ordered Ta0.5Nb0.5W0.5Mo0.5 [Imm2, no. 44]
functional: LAK
remark: doubtful: it includes the strain energy of another functional's geometry
formation energy: -0.06 eV per atom

Rb2LaInO4 [P2/m, no. 10]
functional: PBEsol
formation energy: -2.08 eV per atom

Mn3PtNi2 [Cmmm, no. 65]
functional: PBEsol
remark: not the ground state
formation energy: -0.04 eV per atom

Ti3Nb3Pt2 [R32, no. 155]
functional: r²SCAN
formation energy: -0.64 eV per atom

ordered LaCuZn0.5Cd0.5 [P-3m1, no. 164]
functional: MACE-MPA-0 (machine-learned potential)
formation energy: -0.25 eV per atom

Pd3TeSSe4 [P3m1, no. 156]
functional: LDA
formation energy: -0.35 eV per atom

Co2NiGa [P4/mmm]
functional: PET-OMat-S (machine-learned potential)
formation energy: -0.12 eV per atom

NaCuZrO3 [Cmcm, no. 63]
functional: PBEsol
formation energy: -2.18 eV per atom

Tl2SnSe3 [P-1]
functional: PET-OMAD-S (machine-learned potential)
formation energy: -0.34 eV per atom

Al2NP [R3m, no. 160]
functional: rev-vdW-DF2
formation energy: -0.77 eV per atom

HfRhSn [Pnma, no. 62]
functional: r2SCAN+rVV10
formation energy: -0.67 eV per atom

Pt2Cu3Ga2 [R3m]
functional: PBEsol
formation energy: -0.13 eV per atom

Cs2InH4F [P4/mmm, no. 123]
functional: r²SCAN
formation energy: -0.72 eV per atom

Sr2TcO4 [I4/mmm, no. 139]
functional: r²SCAN
formation energy: -2.58 eV per atom

Au4CuGa [Cmmm, no. 65]
functional: HSE06
remark: doubtful: it relaxed to a cell whose proportions differ from the given one's by over 8%
formation energy: -0.12 eV per atom

CuAu2In2 [P-3m1, no. 164]
functional: r²SCAN
formation energy: -0.17 eV per atom

Cu4Ge2Se3S3 [Pm]
functional: r²SCAN
formation energy: -0.23 eV per atom

Fe7TlN2 [P4/mmm, no. 123]
functional: PET-OMat-S (machine-learned potential)
formation energy: 0.03 eV per atom

Y2Fe3Al [R-3m, no. 166]
functional: PBEsol
formation energy: -0.20 eV per atom

K2AcBiSe4 [P2/m, no. 10]
functional: PBEsol
formation energy: -1.28 eV per atom

TiZr5C6 [C2/m, no. 12]
functional: PBEsol
formation energy: -0.89 eV per atom

Rh2CuNiAl2 [Cmmm, no. 65]
functional: PET-OMat-S (machine-learned potential)
formation energy: -0.28 eV per atom

Ti5Mo4Ir [P4/mmm]
functional: r2SCAN-L
formation energy: -0.25 eV per atom

ScCsSe2 [R-3m, no. 166]
functional: HSE06
formation energy: -1.78 eV per atom

MnGa2Al6 [P-62m, no. 189], P-62m atomic arrangement with 67% mixed pairs
functional: SCAN
remark: not the ground state; doubtful: it includes the strain energy of another functional's geometry
formation energy: 0.02 eV per atom

VRu2MoN4 [P-3m1, no. 164]
functional: SevenNet-0 (machine-learned potential)
formation energy: 0.05 eV per atom

In8Al [I4/mmm]
functional: LDA
formation energy: 0.05 eV per atom

YSc6InN8 [C2/m]
functional: r²SCAN
formation energy: -1.86 eV per atom

ordered ReSe1.5Te0.5 [P-6m2, no. 187]
functional: rev-vdW-DF2
formation energy: 0.01 eV per atom

Lu2Si2S7 [C2/m, no. 12]
functional: MACE-MPA-0 (machine-learned potential)
formation energy: -1.14 eV per atom

IrNi5CuPd [Immm, no. 71]
functional: MACE-MPA-0 (machine-learned potential)
formation energy: 0.04 eV per atom

LaCdPTe [R-3m, no. 166]
functional: SevenNet-0 (machine-learned potential)
formation energy: -0.94 eV per atom